Computed values

In the lab, TiO2 (brookite, Pbca) shows a mean surface energy of 1 J/m² (calorimetry). At the PBE level, a (010) slab of brookite TiO2 (space group Pbca) (13.9 Å thick film) shows a surface energy of 0.82 J/m2.
At the PBE level, yttrium at the zirconium position (Y_Zr) in ordered Hf0.5Zr0.5O2 (space group P21) (1/4 substitution) shows a substitution energy of 2.26 eV.